Computed values

PET-OMAD-S (machine-learned potential) predicts that orthorhombic Cu2Se3Si in Cmc2_1, No. 36 has a Voigt–Reuss–Hill shear modulus of 29.26 GPa, a modulus of elasticity (Hill average) of 77.19 GPa, a Hill-averaged Poisson ratio of 0.319, a longitudinal acoustic velocity (polycrystalline average) of 4.535 km/s, a shear sound speed (polycrystalline) of 2.338 km/s and a θD from elastic constants of 285.8 K.